Calculated properties

unsupported (010) nanosheet comprising 4 cationic layers of orthorhombic Pca21-ZrO₂, polar c axis, coverage of 2 H₂O per 27 Å² on each face; PBEsol on r2SCAN+rVV10 geometries (remark: the same calculation in r2SCAN+rVV10 missed its lab check; it may have no barrier to the lower form; only metastable); surface energy per unit area (mean of both faces, relative to the crystal and free H2O at 0 K): -0.18 J/m^2; adsorption energy per H₂O relative to the bare film (negative if favorable): -1.562 eV
iridium monosilicide (IrSi) in Pnma, (111) surface, outer planes as cut: Ir/Si/Ir/Si2 at depths of 0.0/0.8/1.1/1.2 Å, axes: 5.6 × 3.3 × 6.3 Å; rev-vdW-DF2 (remark: not checked against measurements); surface energy per unit area: 2.13 J/m^2
cobalt disilicide (CoSi₂) in Fm3̄m, (111) surface, outer planes as cut: Si/Co/Si/Si at depths of 0.0/0.8/1.5/3.1 Å; r2SCAN+rVV10//rev-vdW-DF2 (remark: not checked against measurements); surface energy per unit area: 1.91 J/m^2
vanadium trialuminide (VAl₃) in I4/mmm, (001) surface, outer planes as cut: Al2/AlV/Al2/AlV at depths of 0.0/2.1/4.1/6.2 Å, axes: 3.8 × 3.8 × 8.3 Å; rev-vdW-DF2 (remark: not checked against measurements); surface energy per unit area (at mid-range chemical potentials): 1.87 J/m^2; surface energy per unit area (Al-poor limit): 2.07 J/m^2; surface energy per unit area (Al-rich limit): 1.67 J/m^2
vacuum-separated Hf₀.₅Zr₀.₅O₂ (100) slab containing 4 cation layers and constructed from the monoclinic structure (space group P21/c), alternately stacked hafnium and zirconium planes, uncoated; r2SCAN on r2SCAN+rVV10 geometries (remark: not checked against measurements); surface energy per unit area (mean of both faces): 1.83 J/m^2; relative energy ΔE referenced to monoclinic P21/c bulk: 783.2 meV per cation; size of the vacuum-level shift from one face to the other: 0.00 eV
Rh₂Si in Pnma, (102) surface, outer planes as cut: Si/Si/Si/Rh at depths of 0.0/0.1/0.2/0.4 Å, axes: 5.5 × 3.9 × 7.4 Å; rev-vdW-DF2 (remark: not checked against measurements); surface energy per unit area (at mid-range chemical potentials): 2.34 J/m^2; surface energy per unit area (Si-poor limit): 2.48 J/m^2; surface energy per unit area (Si-rich limit): 2.19 J/m^2
TiN in Fm-3m, (113) surface, unreconstructed, vicinal to N-ended (111), second lowest-energy edge termination in PBEsol at midway chemical potentials, whose least coordinated atom is Ti with 3 neighbours, with 1.3 fewer N atoms per period than the crystal and its terraces would have; LDA on rescaled PBEsol geometries (remark: not checked against measurements); surface energy per unit area (chemical potentials midway between the pure elements' limits): 3.25 J/m^2
cobalt (Co) in P6₃/mmc, (011̄8) surface, vicinal to (0001), no surface reconstruction; RPBE on rescaled PBEsol geometries (remark: not checked against measurements); surface energy per unit area: 2.09 J/m^2 [measured: Co (phase not stated): mean surface energy = 2.282 J/m² (high temperature, printed temperature unit doubtful)]
TiSi2 in Fddd, (111) surface, outer planes as cut: Si/Si/Si/Si at depths of 0.0/0.9/1.2/2.2 Å, axes: 4.8 × 8.3 × 8.5 Å; r2SCAN+rVV10//rev-vdW-DF2 (remark: not checked against measurements); surface energy per unit area (at mid-range chemical potentials): 2.12 J/m^2
unsupported (100) nanosheet comprising 6 cationic layers of orthorhombic Pca21-HfO₂, polar c axis, coverage of 1 NH₃ per 25 Å² on each face; r2SCAN on r2SCAN+rVV10 geometries (remark: not checked against measurements); surface energy per unit area (mean of both faces, relative to the crystal and free NH3 at 0 K): 0.94 J/m^2; E_rel w.r.t. monoclinic P21/c bulk and NH₃(g) at 0 K: 308.9 meV per cation; parent-crystal ΔE vs. bulk monoclinic (P21/c): 61.7 meV per cation; adsorption energy per NH₃ relative to the bare film (negative if favorable): -1.200 eV
IrAl in Pm3̄m, (111) surface, outer planes as cut: Ir/Al/Ir/Al at depths of 0.0/0.9/1.7/2.6 Å; RPBE//rev-vdW-DF2 (remark: not checked against measurements); surface energy per unit area (at mid-range chemical potentials): 2.50 J/m^2
a free-standing (110) film of 16 cation layers cut from rock salt (Fm-3m) GaN, bare; LDA on r2SCAN+rVV10 geometries (remark: not checked against measurements); surface energy per unit area (mean of both faces): 0.69 J/m^2; E_rel (ref. bulk WZ, P63mc): 940.0 meV per cation; energy of the crystal that it was cut from relative to the bulk wurtzite (P63mc) phase: 872.5 meV per cation; size of the vacuum-level shift from one face to the other: 0.00 eV
RuAl in Pm-3m, (301) surface, unreconstructed, vicinal to Al-ended (100), lowest-energy edge termination in PBEsol at midway chemical potentials, whose least coordinated atom is Al with 6 neighbours, with 0.5 more Al atoms per period than the crystal and its terraces would have; r2SCAN+rVV10 on rescaled PBEsol geometries (remark: not checked against measurements); surface energy per unit area (chemical potentials midway between the pure elements' limits): 2.05 J/m^2
a free-standing (001) film of 3 cation layers cut from rutile (P42/mnm) SnO2, bare; one-shot HSE06 on r2SCAN+rVV10 orbitals and geometries (remark: not checked against measurements); surface energy per unit area (mean of both faces): 2.23 J/m^2; energy relative to bulk rutile (P42/mnm): 2091.8 meV per cation
a free-standing (001) film of 4 cation layers cut from anatase (I41/amd) TiO2, bare; LDA on r2SCAN+rVV10 geometries (remark: not checked against measurements); surface energy per unit area (mean of both faces): 1.33 J/m^2; size of the vacuum-level shift from one face to the other: 0.00 eV
pentamolybdenum trisilicide (Mo₅Si₃) in I4/mcm, (101) surface, outer planes as cut: Si/Mo/MoSi/Mo at depths of 0.0/0.3/0.4/0.5 Å, axes: 9.7 × 9.7 × 4.9 Å; optB88-vdW//rev-vdW-DF2 (remark: not checked against measurements); surface energy per unit area (at mid-range chemical potentials): 2.37 J/m^2